Computed values

| crystal | system | theory | remark | result |
|---|---|---|---|---|
| reaction Ru(C6H6)(tmm)* + O* → Ru(tmm)* + cyclo[CH(O)CHCHCHCHCH]* on Ru(0001) | tmm: trimethylenemethane | optB88-vdW//rev-vdW-DF2 | this method puts whole depositions too far uphill | reaction energy with each species adsorbed separately -1.31 eV |
| the reaction (CH3)3CNH2* → (CH3)3CNH* + H* on Mo(111) | - | optB88-vdW//rev-vdW-DF2 | not checked against measurements | reaction energy with each species adsorbed separately -0.75 eV |
| OH-terminated amorphous HfO<sub>2</sub> (6.7 OH nm⁻²) | reaction MoCl5 → MoCl4* + Cl* at a full inhibitor layer of aniline (bound by aniline + OH* → C6H6N* + H2O; 4.2 per nm²), less one molecule per cell,, supercell area of 1.19 nm² | r²SCAN+rVV10 | not checked against measurements; in the adsorbed product the ligand only bridges to the surface; one patch of a glass that a learned potential made | E(adsorbed products) − E(separated reactants) -1.26 eV |
| amorphous Ta2O5 with 4.7 OH per nm² | reaction O-H* + Hf(NMe2)4 → O-Hf(NMe2)3* + HNMe2 (Hf(NMe2)4 = tetrakis(dimethylamido)hafnium) at a full inhibitor layer of ethanol (bound by EtOH + OH* → C2H5O* + H2O; 4.7 per nm²), less one molecule per cell,, 1.27 nm² cell | rev-vdW-DF2//r²SCAN+rVV10 | not checked against measurements; one patch of a glass that a learned potential made; the slab has a lower form | E(adsorbed products) − E(separated reactants) -1.71 eV; reaction energy from the separated reactants to the separated products -1.59 eV |
| reaction Ni(iPr-amd)2* + H* → Ni(iPr-amd)* + HiPr-amd* on Ni/Si-terminated NiSi(111) | HiPr-amd: N,N'-diisopropylacetamidine, iPr-amd: N,N'-diisopropylacetamidinate | RPBE//rev-vdW-DF2 | this method puts whole depositions too far uphill | reaction energy with each species adsorbed separately -2.68 eV |
| surface reaction cyclo[CCH(O)CH<sub>2</sub>CH<sub>2</sub>CCHCH<sub>2</sub>CH<sub>2</sub>](ads) → cyclo[CCH(O)CH<sub>2</sub>CH<sub>2</sub>CCHCH<sub>2</sub>CH](ads) + H(ads) on Rh(111) | - | r²SCAN+rVV10//rev-vdW-DF2 | not checked against measurements; the slab's lower magnetic state isn't used | reaction energy with each species adsorbed separately -0.43 eV |
| fluorinated α-Al2O3(0001), with 15.3 bridging F per nm² | etch step *AlF3 + HF(g) → *AlF3-F + H (on 1 O) (HF splitting its H-F bond), in-plane cell area of 1.37 nm² | rev-vdW-DF2//r²SCAN+rVV10 | not checked against measurements; a surface atom is also pulled from its site; the reacting atom has left the lattice | reaction energy from separated reactants to product 0.26 eV |
| reaction CoCp(CO)2* → Co(cyclo[CCHCHCHCH])(CO)2* + H* on Co/Si-terminated CoSi(100) | - | optB88-vdW//rev-vdW-DF2 | this method puts whole depositions too far uphill | reaction energy with each species adsorbed separately -0.17 eV |
| CHOH* → CH* + OH* on Ir(211) | - | RPBE//rev-vdW-DF2 | not checked against measurements | reaction energy with each species adsorbed separately -0.58 eV |
| Si(001)-(2×1) with spectator H adatoms and a single Ge atom buried directly below the reaction site | reaction Cl* + H* → HCl(g) (recombinative desorption) at the two atoms of one dimer (Si-Cl and Si-H), surface supercell of 2.36 nm² | rev-vdW-DF2//r²SCAN+rVV10 | not checked against measurements | ΔE<sub>rxn</sub> (separated products) 2.80 eV |
| dimer-reconstructed Si(100)-(2×1) surface with each dimer atom capped by one H | etch step (*Si)2(*SiH)SiH + F2(g) → (*Si)2SiHF + *SiHF (F2 breaking the Si-Si dimer bond), cell area 1.18 nm² | rev-vdW-DF2//r²SCAN+rVV10 | not checked against measurements | reaction energy from the separated reactants to the product -7.50 eV; lowest reaction energy found among the sites, separated reactants to product -7.57 eV |
| surface reaction AlH<sub>2</sub>Cl_ads → AlHCl_ads + H_ads on single-crystal W(110) | - | optB88-vdW//rev-vdW-DF2 | this method puts whole depositions too far uphill | reaction energy with each species adsorbed separately -0.14 eV |
| elementary step Ti(CH<sub>2</sub>)(CH<sub>3</sub>)* → Ti(CH<sub>3</sub>)* + CH<sub>2</sub>* over the Si termination of C49-TiSi<sub>2</sub>(021) indexed with a < c < b | - | RPBE//rev-vdW-DF2 | this method puts whole depositions too far uphill | reaction energy with each species adsorbed separately 0.02 eV |
| amorphous MoO3 with 4.1 OH per nm² (a model of molybdenum's native oxide) | reaction [C4H9S]* + Hf(NMe2)4 → NMe2* + [C4H9S]Hf(NMe2)3 (Hf(NMe2)4 = tetrakis(dimethylamido)hafnium) at a full inhibitor layer of butanethiol (bound by BuSH + OH* → C4H9S* + H2O; 4.1 per nm²), less one molecule per cell,, 1.46 nm² cell | HSE06-D3(BJ)//r²SCAN+rVV10 | not checked against measurements; in the adsorbed product the ligand only bridges to the surface; one patch of a glass that a learned potential made | E(adsorbed products) − E(separated reactants) -0.07 eV |
| splitting of chemisorbed C<sub>2</sub>H<sub>5</sub> into adsorbed CH<sub>3</sub>CH and a hydrogen adatom on Al-terminated Al<sub>3</sub>Ti(110) | - | optB88-vdW//rev-vdW-DF2 | not checked against measurements | reaction energy with each species adsorbed separately 0.26 eV |
| OH-terminated amorphous SiO<sub>2</sub> (4.1 OH nm⁻²) | reaction O-H* + SiMe2(tBu)(NMe2) → O-SiMe2(tBu)* + HNMe2 (SiMe2(tBu)(NMe2) = (tert-butyl)(dimethylamino)dimethylsilane), supercell area of 1.45 nm² | optB88-vdW//r²SCAN+rVV10 | not checked against measurements; one patch of a glass that a learned potential made; the slab has a lower form | E(adsorbed products) − E(separated reactants) -1.71 eV; reaction energy from the separated reactants to the separated products -1.21 eV; by-product desorption energy 0.49 eV |